LDA run on tetragonal NiNbSi(100) (#129), film 8.8 angstroms in thickness (remark: doubtful: it includes the strain energy of another functional's geometry) finished: surface energy γ = 3.09 J/m²
PET-OMAD-S+D3(BJ) (machine-learned potential) run on tetragonal ZnCN₂(110) (#122), film 6.2 angstroms in thickness finished: surface energy γ = 0.47 J/m²
PBEsol run on tetragonal InAu₅Ca₄(110) (#123), film 5.0 angstroms in thickness finished: surface energy γ = 0.63 J/m²
r²SCAN run on tetragonal Al₂BaGe₂(100) (#139), film 6.4 angstroms in thickness finished: surface energy γ = 0.92 J/m²